{"formula": "a Si dangling bond (backed by three Si) with added Cl near the interface of SiO2 on Si0.75Ge0.25(001) strained to Si", "case": "0.8 Å into the Si0.75Ge0.25 from interface 2", "xc": "HSE06 hybrid DFT", "remark": "one site in one model; the site was built around H, so may be tight; a lower structure may be missing; not checked against measurements", "binding energy of Cl relative to a free Cl atom (positive if bound), charge state 0 before and after binding [eV]": 3.29, "Cl binding energy E_b (free-atom reference, E_F at the Si₀.₇₅Ge₀.₂₅ VBM, positive = bound) [eV]": 3.29, "energy released on binding a free Cl atom with the Fermi level in the middle of the Si₀.₇₅Ge₀.₂₅ band gap [eV]": 3.29, "chlorine binding energy referenced to the isolated atom in the n-type limit (Fermi energy at the CBM of Si₀.₇₅Ge₀.₂₅, positive if favorable) [eV]": 3.05}
{"formula": "Si dangling bond backed by N_2O, with added Cl, in the interface region of Si₂N₂O on a Si(001) substrate", "case": "3.5 Å into the amorphous Si2N2O from interface 1", "xc": "HISS", "remark": "one site in one model; the site was built around H, so may be tight; a lower structure may be missing; not checked against measurements", "binding energy of Cl relative to a free Cl atom (positive if bound), charge state 0 before and after binding [eV]": 3.62, "chlorine binding energy referenced to the free atom for a Fermi level at the silicon valence band edge (positive when bound) [eV]": 3.62, "dissociation energy to release a free Cl atom with the Fermi level at midgap of Si (positive if bound) [eV]": 3.62, "Cl binding energy with respect to the isolated atom, Fermi energy at the conduction-band edge of Si (positive if binding is favourable) [eV]": 3.62}
{"formula": "V_N + Cl near the Si₃N₄/Si(001) interface", "case": "0.1 Å into the Si from interface 1", "xc": "r2SCAN meta-GGA", "remark": "one site in one model; the defect moves or rebonds away from this site; includes a wider rearrangement of the stack; not checked against measurements", "binding energy of Cl relative to a free Cl atom (positive if bound), charge state 0 before and after binding [eV]": 3.84, "chlorine binding energy referenced to the free atom for a Fermi level at the silicon valence band edge (positive when bound) [eV]": 3.74, "dissociation energy to release a free Cl atom with the Fermi level at midgap of Si (positive if bound) [eV]": 3.84, "Cl binding energy with respect to the isolated atom, Fermi energy at the conduction-band edge of Si (positive if binding is favourable) [eV]": 3.64}
{"formula": "V_O + Cl near the HfO₂/Si(001) interface", "case": "0.3 Å into the amorphous HfO2 from interface 1, the upper (001) face of Si against HfO2", "xc": "r2SCAN meta-GGA", "remark": "one site in one model; the defect moves or rebonds away from this site; includes a wider rearrangement of the stack; not checked against measurements", "binding energy of Cl relative to a free Cl atom (positive if bound), charge state +1 before and after binding [eV]": 5.13}